formula  symmetry  method  calculated band-gap energy [eV]
SnGe4Se3Te2  I4mm  HSE06  0.6